At the r²SCAN+D3(BJ) level, a neutral Se-site vacancy (site 4 of 6) in ordered HfSe₁.₅Te₀.₅ (P3m1) (36 atoms/cell) shows an electronic density of states near the Fermi level (within about 0.4 eV) of 0.319 states/eV per atom.

At the DFT-HSE06 level, a neutral Mo antisite on the Si site in MoSiTi (Pnma) (24 atoms/cell) shows an electronic density of states near the Fermi level (within about 0.4 eV) of 0.438 states/eV per atom.

At the r²SCAN+SOC level, Cu₄RhTa (F-43m) shows an electronic density of states near the Fermi level (within about 0.4 eV) of 0.387 states/eV per atom.

According to HISS, neutral interstitial N in Al₃N₂Y₉ (P-3m1) (28 atoms/cell) has an electronic density of states near the Fermi level (within about 0.4 eV) of 0.485 states/eV per atom.

At the DFT-r2SCAN level, P substituting for N (site 6 of 7) in CMo₆N₇Nb₂ (P3m1) (x_P = 14.3%) shows an electronic density of states near the Fermi level (within about 0.4 eV) of 0.351 states/eV per atom.

At the r²SCAN+SOC level, Ga₂Hf₅N₃ (R-3m) shows an electronic density of states near the Fermi level (within about 0.4 eV) of 0.311 states/eV per atom.

At the DFT-PBEsol level, Mn substituting for Ti in C₅Cr₂Ta₂Ti (R3m) (1 of 4 replaced) (remark: not the ground state; doubtful: the cells may differ in a second way, such as a distortion that only some of them made, so their differences needn't come from the stated change) shows an electronic density of states near the Fermi level (within about 0.4 eV) of 0.493 states/eV per atom, a spin polarisation in the vicinity of the Fermi level of 19.30 % and a highest spin magnetic moment among all atomic sites of 1.659 μB.

According to optB88-vdW, Bi substituting for Sb in PtSb₂Zr₆ (P31m) (1 of 12 replaced) has an electronic density of states near the Fermi level (within about 0.4 eV) of 0.772 states/eV per atom.

At the vdW-DF-cx level, Au substituting for Cu in Ir4Cu (I4/m) (1 in 8) shows an electronic density of states near the Fermi level (within about 0.4 eV) of 0.951 states/eV per atom.

According to TASK, neutral interstitial Zn in O₂ZnZr₄ (P2₁/m) (28 atoms/cell) has an electronic density of states near the Fermi level (within about 0.4 eV) of 0.449 states/eV per atom.

At the DFT-HSE06 level, Sc substituting for Ta (site 2 of 3) in Ta3Nb2VC6 (P3m1) (1 in 12) (remark: doubtful: the cells may differ in a second way, such as a distortion that only some of them made, so their differences needn't come from the stated change) shows an electronic density of states near the Fermi level (within about 0.4 eV) of 0.272 states/eV per atom.

At the SCAN+rVV10 level, a neutral Sc-site vacancy in BRh₆Sc₂ (Fm-3m) (36 atoms/cell) shows an electronic density of states near the Fermi level (within about 0.4 eV) of 0.745 states/eV per atom.